Computed values

Task: estimate the PET-MAD-S 1.6 (machine-learned potential) result for Ca2Hf2Ge2O9Cl (P1, triclinic) (close dopant pair) (remark: doubtful: the cells may differ in a second way, such as a distortion that only some of them made, so their differences needn't come from the stated change).
Answer: defect–defect interaction energy (negative if attractive) -0.361 eV

Task: estimate the MACE-MPA-0 (machine-learned potential) result for W4NiIr5Co6 (Pmm2) (middle pair).
Answer: defect–defect interaction energy (negative if attractive) -0.009 eV

Task: estimate the LDA result for In9Ga3SbSe11 (Cm, monoclinic) (close dopant pair) (remark: doubtful: it includes the strain energy of another functional's geometry).
Answer: defect–defect interaction energy (negative if attractive) -0.212 eV

Task: estimate the PBEsol result for La3NiInSbS6 (P1, triclinic) (distant dopant pair) (remark: doubtful: the reference from which the result counts may be unsound).
Answer: defect–defect interaction energy (negative if attractive) -2.541 eV

Task: estimate the r2SCAN result for AuAs2OF11 (P1) (middle pair) (remark: doubtful: it includes the strain energy of another functional's geometry).
Answer: defect–defect interaction energy (negative if attractive) -0.036 eV

Task: estimate the r²SCAN+rVV10 result for Ga8Al4As2BiSb9 (Cm, monoclinic) (distant dopant pair) (remark: doubtful: it includes the strain energy of another functional's geometry).
Answer: defect–defect interaction energy (negative if attractive) -0.093 eV

Q: What does HSE06 give for lithium lead cadmium telluride (LiPb5Cd2Te8) (P1, triclinic) (distant dopant pair) (remark: doubtful: it includes the strain energy of another functional's geometry)?
A: The defect–defect interaction energy (negative if attractive) is 0.144 eV.

Q: What does PET-OMat-S (machine-learned potential) give for intermetallic Ta4CrCo7 (Cm, monoclinic) (close dopant pair)?
A: The defect–defect interaction energy (negative if attractive) is -0.050 eV.

Q: What does r²SCAN+D3(BJ) give for Ta3Re3S11Cl (P1, triclinic) (close dopant pair) (remark: doubtful: the reference from which the result counts may be unsound)?
A: The defect–defect interaction energy (negative if attractive) is 0.674 eV.

Q: What does EAM (force field) give for intermetallic Ti8FeCo7 (Cmmm, orthorhombic) (middle pair)?
A: The defect–defect interaction energy (negative if attractive) is 0.003 eV.

Task: estimate the PBEsol result for Ba2Ga4PSe7 (P2, monoclinic) (distant dopant pair) (remark: doubtful).
Answer: defect–defect interaction energy (negative if attractive) -0.036 eV

Task: estimate the MACE-MPA-0 (machine-learned potential) result for intermetallic Y11ScPd2Ni2 (P1, triclinic) (close dopant pair).
Answer: defect–defect interaction energy (negative if attractive) -0.132 eV

Q: What does PET-MAD-S 1.6 (machine-learned potential) give for ordered La4SbSe2.5S0.5 (Fmmm, orthorhombic) (close dopant pair)?
A: The defect–defect interaction energy (negative if attractive) is -0.019 eV.

Q: What does HISS give for Sc10TaGe5 (Amm2) (far pair) (remark: doubtful: it includes the strain energy of another functional's geometry)?
A: The defect–defect interaction energy (negative if attractive) is 0.394 eV.

Task: estimate the LDA result for Ge3Bi10Se2Te21 (Cm, monoclinic) (middle pair) (remark: doubtful: it includes the strain energy of another functional's geometry).
Answer: defect–defect interaction energy (negative if attractive) -0.434 eV

Q: What does MACE-MPA-0 (machine-learned potential) give for intermetallic HfZr5Al6 (Ima2, orthorhombic) (distant dopant pair)?
A: The defect–defect interaction energy (negative if attractive) is 0.000 eV.

Q: What does PET-MAD-S 1.6 (machine-learned potential) give for Nb5AsTe2 (P1) (middle pair)?
A: The defect–defect interaction energy (negative if attractive) is -0.138 eV.

Task: estimate the HSEsol result for magnesium palladium gold phosphide (Mg4Pd9AuP4) (Cm, monoclinic) (distant dopant pair) (remark: doubtful: it includes the strain energy of another functional's geometry).
Answer: defect–defect interaction energy (negative if attractive) 0.743 eV

Task: estimate the PBEsol result for Sc4Al4SO11 (P1, triclinic) (distant dopant pair).
Answer: defect–defect interaction energy (negative if attractive) -0.497 eV

Task: estimate the LDA result for Ge2Si13As (P1, triclinic) (middle pair) (remark: doubtful: it includes the strain energy of another functional's geometry).
Answer: defect–defect interaction energy (negative if attractive) -0.010 eV

Task: estimate the PET-OMat-S+D3(BJ) (machine-learned potential) result for Cd7BiSe8 (P-4m2) (far pair) (remark: doubtful: the cell, or its vacuum, may be too small for this result).
Answer: defect–defect interaction energy (negative if attractive) 0.540 eV

Q: What does r2SCAN give for intermetallic Sr2NiPt5Ga8 (I4/mmm, tetragonal) (close dopant pair)?
A: The defect–defect interaction energy (negative if attractive) is 0.214 eV.

Q: What does PBEsol give for Cs7KCd4Pb4 (Cm) (close pair)?
A: The defect–defect interaction energy (negative if attractive) is 0.049 eV.

Task: estimate the r2SCAN result for Mg3Cd3Hg9P2Te13 (Cm, monoclinic) (close dopant pair) (remark: doubtful).
Answer: defect–defect interaction energy (negative if attractive) -0.167 eV